| Formula | System | Theory | Remark | Change in standard Gibbs free energy at 25 °C [kJ/mol] |
|---|---|---|---|---|
| the aqueous conversion of [Ta(O2)2(OH)3]²⁻ (distorted pentagonal bipyramidal, singlet, ligand bound by 4 O) to [TaO(O2)2(OH)]²⁻ (pentagonal pyramidal, singlet, ligand bound by 4 O) | balanced by liquid water; ligand, in any protonation state: peroxide | PBE0-D3(BJ)/SMD//B3LYP-D4 with no outer waters | not checked against measurements | 1.3 |